DFT results

Compound  Space group  System  Method  ¹⁷O NQCC [MHz]  Voronoi spin population of the atom [electrons]
monoclinic ZrO2  P21/c  C on O's site next to C on O's site, charge +1, spin 1/2, on the O site with 3 Zr at a mean 2.09 Å and the O site with 3 Zr at a mean 2.09 Å, about C1 symmetry, nucleus: O with 4 Zr at 2.16 to 2.28 Å, 2.97 Å from the atom with the most spin  r²SCAN on HSE06 geometries  0.49  0.024